Ra₅Sb₄Te₃ (space group C2/m); r2SCAN+rVV10; magnetization M 0.00 μB/atom
Pd₃Pt₂Y (space group P6/mmm); DFT-r2SCAN; D_calc 12.39 g cm⁻³; E_hull (compound itself excluded from the hull) 72 meV/atom; cohesive energy (E_coh) 5.22 eV per atom; N(E_F) 0.79 per eV per atom
Co₂PdPt (1 1 1) surface (space group P4/mmm), slab: large; DFT-r2SCAN; meta-GGA (r2SCAN) adsorption energy for *O 0.03 eV
Ac₃Cu₄Ge₄ (1 1 4) surface (space group Immm); DFT-r2SCAN; surface formation energy 1.03 J m-2
Cs₂HfO₄ (space group Cmcm); DFT-r2SCAN; theoretical energy band gap 3.74 eV
cubic Ca2Sn (space group Fm-3m); DFT-HSE06; theoretical energy band gap 1.04 eV; vs measured: Ca2Sn (Pnma): band gap 0.9 eV (298 K)
AlLa₃S₆SeZn (10-10) surface (space group P6₃); band alignment in G0W0 (on r2SCAN's bands); E_vac − E_VBM at the G0W0 level 5.88 eV; G0W0 electron affinity 2.92 eV; E_CBM − E(H⁺/H₂) at pH 7 (G0W0, vacuum energy scale) 1.10 eV; hole driving force for water oxidation (G0W0, pH 7) 0.62 eV; limiting overpotential available for splitting neutral water at the most stable facet from one-shot GW 0.62 eV
Nb3Sb4Te3 (space group Im-3m); r2SCAN+rVV10; compression modulus 100 GPa
Y2AgGa (space group Fm-3m), (111) surface; DFT-r2SCAN; surface formation energy 1.18 J m-2
Rb2CdO2 (space group P2/c); DFT-r2SCAN; mean atomic volume 23.3 A^3/atom
Ti8Ru13Ge7 (space group R3m); DFT-r2SCAN (remark: the magnetic order is undecided); highest magnetic moment on any atom 1.12 μB; magnetization 0.06 T; absolute spin polarisation at the Fermi level 86 %; FM stabilisation energy against the most favourable competing order 1 meV per magnetic atom
Pd13Si2 (space group P-1), (11-2) surface; DFT-r2SCAN; surface formation energy 1.43 J m-2
SnGe7 (space group P63mc); DFT-r2SCAN; D_calc 5.35 g cm⁻³; E_hull (compound itself excluded from the hull) 40 meV/atom; cohesive energy (E_coh) 3.75 eV per atom
AcH₁₂Ho₃O₁₂ (space group Cm); DFT-HSE06 (remark: 4f levels left out); theoretical energy band gap 5.31 eV
Re₂Si₃ (space group I4/mmm); DFT-r2SCAN; magnetization M 0.00 μB/atom
AsClSe (space group P2₁/c); evGW0 from r2SCAN; E_g^dir (evGW₀) 3.10 eV